First-principles data

According to DFT-r2SCAN, BeFr₃H₅ (I4/mcm) has a conduction-band effective mass of 0.76 m₀. At the DFT-r2SCAN level, CuScSnSe3 (P21/m) shows a volume per atom of 22.7 Å³ per atom. At the DFT-r2SCAN level, Ga₄NiSc₅ (P4/mmm) shows a plasma energy of 3.38 eV, an rms band velocity at the Fermi level of 4.24 ×10⁵ m/s, a figure of merit ρ_0λ of 20.6 ×10⁻¹⁶ Ω m², a minimum plasma energy ħω_p of 2.94 eV, a maximum plasma frequency of 3.58 eV and a ρ_0λ along the best axis of 18.6 ×10⁻¹⁶ Ω m². According to DFT-r2SCAN, LiRbF₂ (C2/c) has an E_g (r2SCAN, no SOC) of 7.31 eV. According to DFT-r2SCAN, PtFe₄Cr (F-43m) has a magnetic polarization J of 1.10 T and a spin polarisation at the Fermi level of -48 %. At the r2SCAN+rVV10 level, Pt₃Ba₈S (R-3m) shows a C11 of 34.7 GPa, a C12 of 13.5 GPa, a C13 of 8.9 GPa, a C33 of 21.9 GPa, a C44 of 3.3 GPa and a C14 of 1.4 GPa. At the r2SCAN+rVV10 level, AgCs₅I₄ (I4/mmm) shows an E_hull of 83 meV atom⁻¹, an atomization energy per atom of 2.65 eV/atom, a density of 3.81 g cm⁻³ and a formation energy per atom including spin-orbit coupling of -1.348 eV/atom. At the r2SCAN+rVV10 level, Bi₄SnSr₂ (I4/mmm) shows an absorption cross section per particle volume (C_abs/V) for a small sphere immersed in water, 400 to 700 nm of 24 μm²/μm³ and an absorption cross section per particle volume (C_abs/V) for a small sphere immersed in water, 700 to 1350 nm of 3.0 μm²/μm³.